Computed values

Crystal & Symmetry & Case & Theory & Remark & Result & experiment \\
\hline
Ti4Mo3 & Cm & (010) surface, 7.9 Å film & optPBE-vdW & doubtful: it includes the strain energy of another functional's geometry & surface energy 2.39 J/m2 & - \\
La2Zn5Al3 & P-4m2, tetragonal & neutral missing La atom, 40-atom cell, from the pure elements & SOGGA & doubtful: it includes the strain energy of another functional's geometry & defect formation energy 4.43 eV & - \\
Cd2ZnS2Te & Imm2, orthorhombic & - & Stillinger-Weber (force field) & - & shear modulus (Hill average) 32.85 GPa; Young's modulus (Hill average) 84.27 GPa; Poisson's ratio (Hill average) 0.282; longitudinal speed of sound in a polycrystal 4.587 km/s; transverse speed of sound in a polycrystal 2.526 km/s; elastic Debye temperature 283.3 K & - \\
NbMo3 & Fm-3m & - & PBEsol & without LO-TO splitting & top optical phonon 249 cm-1 & - \\
SnPo (110) surface & F-43m, cubic & 5.1 Å film & HSE06 & - & ionization energy 4.95 eV & - \\
Ca4MgAg3 & P4/mmm, tetragonal & - & r2SCAN & - & lattice constant a 5.265 Å; lattice constant c 7.610 Å & - \\
FeCo7 & Fm-3m & Mo substituting for Fe, 1 in 4 & MACE-MPA-0 (machine-learned potential) & - & substitution energy 0.50 eV & - \\
Cu2ZnSiS4 & Pmn21 & Ta substituting for Zn, 1 in 4 & GW (G0W0@r2SCAN) & - & calculated widest gap near the Fermi level 0.929 eV; calculated gap between filled and empty levels 0.724 eV & undoped Cu2ZnSiS4 (orthorhombic, wurtzite-derived, Pmn21): band gap = 3.04 eV \\
Sc2ZrGaN & P4/mmm, tetragonal & neutral native Zr interstitial, 30-atom cell & r2SCAN & - & largest shift of a host atom 1.057 Å & - \\
Ti3Sn & Pm-3m, cubic & Sc atom occupying a Ti lattice site, 1 in 24 & HSE06 & - & density of states within about 0.4 eV of the Fermi level 0.898 states/eV per atom & - \\
PtN2 & Pa-3, cubic & Se atom occupying a Pt lattice site, 1 in 16 & SOGGA11-X & - & calculated widest gap near the Fermi level 2.964 eV; calculated gap between filled and empty levels 2.964 eV & - \\
In2AlN3 & R3, rhombohedral & As atom occupying a N lattice site (site 2 of 4), 1 in 24 & PET-OMat-S (machine-learned potential) & - & substitution energy 2.66 eV & - \\